Computed values

1. reaction CH3OH* → CH3* + OH* on Ir(111) precovered with 1.9 (MeCp) per nm², in-plane cell area 1.61 nm²: rev-vdW-DF2 (remark: this method missed its lab check on clean surfaces' barriers) E_a from the adsorbed reactant 1.90 eV, reverse activation energy relative to the separately adsorbed products 2.17 eV, transition-state level on the energy profile, with the gas-phase reactant as zero 1.36 eV